First-principles data

MoPt5 [P-62m, #189], (10-10) facet, 8.3 Å thin film / r²SCAN+SOC / electron work function: 5.32 eV
Ta4In [I4/m, #87], (001) facet, 6.9 Å thin film / HSE / electron work function: 3.59 eV
Sc6Ir5Pt [Cmmm, #65], (010) facet, 6.6 Å thin film / r²SCAN+SOC / electron work function: 4.23 eV
Mg2La3In4 [C2/m], (110) surface, 9.0 Å film / LDA / electron work function: 3.45 eV
PdAu2Sn2Sb2 [C2/m], (110) surface, 11.9 Å film / r²SCAN / electron work function: 4.50 eV
BaSr2Ca4 [P3m1, #156], (11-20) facet, 10.0 Å thin film / r²SCAN / electron work function: 2.60 eV
EuRu2As2, (101)-oriented slab, slab thickness of about 8 Å / HSE / electron work function: 4.74 eV
Ni4Au2Si7 [C2/m], (001) surface, 22.4 Å film / LDA / electron work function: 4.90 eV
Sc2Sb2Se3Te3, Pb substituting for Sb (3-fold site) in a sheet, 12.5% Pb / v2-sregTM (remark: doubtful) / electron work function: 5.09 eV
triiron aluminide, (10-10)-oriented slab, thickness ≈ 9 Å, indexed as {10-10} in the underlying hexagonal cell, Mn substituted for the outermost Fe / HSE (remark: doubtful) / electron work function: 4.61 eV
NbAu [Cmme, #67], (100) facet, 7.2 Å thin film / HSEsol+SOC / electron work function: 4.35 eV
AuAl [P4/nmm], (001) surface, 10.5 Å film / LDA (remark: doubtful) / electron work function: 4.57 eV
Ca3MgIn4 [P4/mmm, #123], (110) facet, 5.3 Å thin film / HSEsol (remark: doubtful: the cells may differ in a second way, such as a distortion that only some of them made, so their differences needn't come from the stated change) / electron work function: 3.15 eV
Na [Im-3m], (111) surface, 4.8 Å film / WC / electron work function: 2.69 eV; vs experiment: Na (bcc, Im-3m): work function 2.75 eV
Ti2Pt2GaSb [I-42d], (110) surface, 8.6 Å film / WC / electron work function: 3.90 eV
ScCoNiGe2 [I-4m2, #119], (100) facet, 7.6 Å thin film / r²SCAN (remark: doubtful) / electron work function: 4.16 eV
Fe2Te [P-3m1], sheet, 1 layer / r²SCAN+SOC (remark: doubtful) / electron work function: 3.99 eV
Hf2In4Ga [P4/mbm, #127], (100) facet, 15.0 Å thin film / GGA-PBEsol / electron work function: 3.90 eV
Zr3Ti3SiAs2 [P-62m, #189], (10-10) facet, 6.0 Å thin film / HSE / electron work function: 3.48 eV
LaRhGe [I41md, #109], (110) facet, 12.2 Å thin film / r²SCAN+D3(BJ)-ATM+SOC / electron work function: 3.42 eV
Pt2SnBi [Pmmn, #59], (100) facet, 8.4 Å thin film / MS-PBEl / electron work function: 4.34 eV
K2IrCl2Br4 [C2/m, #12], (001) facet, 11.7 Å thin film / GGA-PBEsol / electron work function: 5.80 eV
ordered Ta0.5Nb0.5N [Imm2, #44], (100) facet, 8.7 Å thin film / LDA (remark: doubtful) / electron work function: 5.03 eV
Sc3Pd2 [P4/mmm, #123], (101) facet, 12.8 Å thin film / N12 / electron work function: 3.48 eV